Calculated properties

Task: estimate the r2SCAN+U result for LiCuFeF$_6$ (space group No. 102).
Answer: ΔH$_f$ -2.5 eV per atom

Q: What does r2SCAN+U give for CsNiF$_4$ (space group No. 189)?
A: The ΔH$_f$ is -2.3 eV per atom.

Task: estimate the DFT (r2SCAN) result for LaRhAs (space group I41md).
Answer: ΔH$_f$ -1.3 eV per atom

Q: What does r2SCAN+U+rVV10 give for Co$_2$ICl$_3$ (space group No. 5)?
A: The ΔH$_f$ is -0.8 eV per atom.

In experiments on Ag2 Cl6 Pt1 (Fm-3m), the formation enthalpy is -528 kJ/mol, or -0.608 eV/atom (298 K).
Q: What does optB86b-vdW give for rhombohedral Ag2 Cl6 Pt1 (space group R3̄)?
A: The ΔH$_f$ is -0.6 eV per atom.

Q: What does DFT (r2SCAN) give for Ca$_2$SnN$_2$ (space group No. 64)?
A: The ΔH$_f$ is -0.8 eV per atom.

Task: estimate the DFT (r2SCAN) result for 3R-AgRhO$_2$.
Answer: ΔH$_f$ -0.7 eV per atom

Q: What does DFT (r2SCAN) give for SrMg$_2$As$_2$ (space group No. 164) (spin-unpolarized)?
A: The ΔH$_f$ is -1.2 eV per atom.